Calculations on a Lu_Hf-Ti_Hf pair in baddeleyite-type hafnium dioxide (charge +1, spin 1, about C1 symmetry, nucleus: O with 2 Hf at 2.00 to 2.13 Å and 1 Lu at 2.14 Å, 5.24 Å from the atom with the most spin) with PBEsol on HSE06 geometries yield a ¹⁷O Fermi contact term of -4.10 MHz, a ¹⁷O anisotropic HFCC A_aniso (A∥ = A_iso + 2A_aniso) of -5.74 MHz, a ¹⁷O NQCC of -1.27 MHz and a Voronoi spin population of the atom of 0.080 electrons.